Compound; Case; Theory; Remark; Piezoelectric coefficient e33 [C/m²]; Piezoelectric coefficient e31 [C/m²]; Piezoelectric coefficient e15 [C/m²]; e31,f [C/m²]
wurtzite Al0.67Sc0.33N containing 16.7 at.% yttrium relative to total cations; (0001) film at -1% biaxial strain, one quasi-random Al24Sc16Y8N48 cell, single domain; PBEsol; not checked against measurements; 2.84; -0.84; -0.30; -3.15